Computed values

Formula  Space group  System  Theory  Remark  Result
Ir(111), with a quarter layer of O in fcc hollows (2×2), after adsorbing 7.9 F per nm²  -  1.02 nm² cell  rev-vdW-DF2//r2SCAN+rVV10  a rebuilt layer, which a real surface needn't reach; r2SCAN+rVV10 missed its lab check on level shifts  work function 7.91 eV; change in work function from the unmodified surface 2.06 eV
zinc blende GaAs  -  V_Ga–As_Ga center, charge -2, spin 1/2, about Cs symmetry, nucleus: As with 3 Ga at 2.46 Å and 1 As at 2.58 Å, with the most spin  r2SCAN on HSE06 geometries  the isotropic part lacks core polarization; in a test radical the isotropic part was over 25% off the all-electron value  isotropic ⁷⁵As hyperfine coupling a 270 MHz; axial ⁷⁵As hyperfine coupling b (A∥ = a + 2b) 58.6 MHz
polar orthorhombic HfO2  Pca21, no. 29  H_i–Sc_Hf center, energetically preferred configuration in each charge state  DD-r2SCAN  not checked against measurements  relaxation volume (charge -2, Fermi level at the valence band top) 4.7 Å³; relaxation volume (charge -2, Fermi level at the conduction band bottom) 1.1 Å³; slope of the formation energy with tensile biaxial strain in the (001) plane (charge -2, Fermi level at the valence band top) -31 meV/%; slope of the formation energy with tensile strain under uniaxial stress along [100] (charge -2, Fermi level at the valence band top) 54 meV/%
RuAl  Pm-3m  cleavage through a sheet of Si on Ru sites in the (110) plane, 1.99 Si per nm² or 1 per 4 primitive cells of the plane, neutral cell, cut between atomic planes 2.11 Å apart, with Ru and Al outermost on both sides  r2SCAN  r2SCAN probably overstates the clean faces' magnetism  rigid separation energy (at a rigid opening of 0.25 Å) 0.364 J/m²; rigid separation energy (at a rigid opening of 0.45 Å) 0.954 J/m²; rigid separation energy (at a rigid opening of 0.54 Å) 1.248 J/m²; rigid separation energy (at a rigid opening of 0.65 Å) 1.606 J/m²; rigid separation energy (at a rigid opening of 0.9 Å) 2.354 J/m²; rigid separation energy (at a rigid opening of 1.4 Å) 3.402 J/m²
t-Hf0.5Zr0.5O2:Sc (P42/nmc) with 12.5% Sc on the cation sublattice and 3.12% charge-compensating V_O on the O sublattice  -  polar-phase (111) in-plane lattice, ε_∥ = +2%, this phase in its lowest-energy epitaxial orientation, single quasirandom Hf14Zr14Sc4O62 supercell  LDA  the same calculation in r2SCAN+rVV10 missed its lab check; the polar phase is strongly distorted; the tetragonal cell is distorted, and is tetragonal only on average  energy relative to the polar Pca21 film -20.1 meV per formula unit
restructured form of adsorbate-free C54-TiSi2(001) after adsorbing 0.6 I per nm²  -  reaction 1/2 I2(g) → I(surface), lateral cell area of 1.57 nm²  r2SCAN+rVV10  not checked against measurements  mean reaction energy (from zero up to this coverage) -2.09 eV
amorphous indium gallium zinc oxide with an atomic ratio of In:Ga:Zn = 1:4:1  -  O atom (neighbours Ga at 1.91 Å (which has 5 O), Zn at 2.12 Å (4 O), In at 2.12 Å (5 O), In at 2.37 Å (6 O); 2.41 Å from the defect) at an O vacancy (charge +2; the missing O was bonded to 2 Ga and 1 Zn; nearest metals Ga at 1.9 Å, Zn at 2.1 Å, Ga at 2.6 Å, Ga at 3.4 Å and Ga at 3.4 Å), 1 eV broadening, energies calibrated against the measured ZnO peak  r2SCAN with half a core hole  such values missed their lab check; a learned potential made the glass; includes a lasting rearrangement of the glass  onset of the O K-edge absorption (where the cross-section reaches 0.25 Mb) 531.83 eV; centroid of the O K-edge absorption (over 528 to 548 eV) 538.70 eV; peak energy of the O K-edge absorption (1st of 3 peaks) 534.8 eV; peak energy of the O K-edge absorption (2nd of 3 peaks) 538.4 eV; peak energy of the O K-edge absorption (3rd of 3 peaks) 542.2 eV
W2N  I41/amd  free-standing 0.39 nm thick (001) film, 6 atomic layers, both faces W-terminated and cut 0.14 Å above the next N layer, 300 K, current along the more conductive in-plane <100> axis  PBEsol + non-self-consistent spin-orbit coupling on rescaled r2SCAN geometries  not checked against measurements  ballistic conductance per width 4.29 G₀/nm; ballistic conductance per cross-sectional area 0.849 ×10¹⁵ S/m²; ratio to the bulk's ballistic conductance per area 0.955; ratio to the bulk's conductivity (at the same constant relaxation time) 1.31